We ran r2SCAN on the (110) surface plane of pyrite-type RuO2 (d_slab = 3.4 Å) and found that its density of states N(E) averaged over approximately EF ± 0.2 eV is 0.785 states/eV per atom.
When the (10-10) surface plane of trigonal MnFe2 [P-3m1, #164] (d_slab = 6.8 Å) is calculated with PBEsol, the density of states N(E) averaged over approximately EF ± 0.2 eV is 1.246 states/eV per atom, the spin polarization near EF is 28.38 % and the largest on-site spin moment is 3.038 μ_B.
When the (110) surface of ZrTiN2 [P4/mmm] (6.6 Å film) is calculated with PBE, the density of states N(E) averaged over approximately EF ± 0.2 eV is 0.433 states/eV per atom.
We ran PBE on the (001) surface plane of C49 TiSi2 (d_slab = 3.6 Å) and found that its density of states N(E) averaged over approximately EF ± 0.2 eV is 0.721 states/eV per atom.
We ran PBE+D3(BJ) on monoclinic LaYC2I2 [Cm, #8] and found that its density of states N(E) averaged over approximately EF ± 0.2 eV is 0.297 states/eV per atom.
We ran PBE on orthorhombic HfZr2Ni3Al3 [Amm2, #38] and found that its density of states N(E) averaged over approximately EF ± 0.2 eV is 0.465 states/eV per atom.
We ran PBE on osbornite (TiN) and found that its density of states N(E) averaged over approximately EF ± 0.2 eV is 0.408 states/eV per atom and its ⟨vF⟩ is 7.249 10⁵ m/s.
We ran r2SCAN on a sheet of VS2 [R-3m] (3 layers) and found that its density of states N(E) averaged over approximately EF ± 0.2 eV is 0.694 states/eV per atom.
When the (110) surface plane of cubic Ni2AuBi [Fm-3m, #225] (d_slab = 8.9 Å) is calculated with WC, the density of states N(E) averaged over approximately EF ± 0.2 eV is 0.789 states/eV per atom.
When hexagonal CuAl2SiN4 [P-6m2, #187] is calculated with PBE, the density of states N(E) averaged over approximately EF ± 0.2 eV is 0.182 states/eV per atom.
When the (100) surface plane of tetragonal NiAgIn4 [I422, #97] (d_slab = 10.0 Å) is calculated with PBEsol, the density of states N(E) averaged over approximately EF ± 0.2 eV is 0.485 states/eV per atom.
We ran PBE on the (100) surface of BiAs [C2/m] (10.8 Å film) and found that its density of states N(E) averaged over approximately EF ± 0.2 eV is 0.141 states/eV per atom.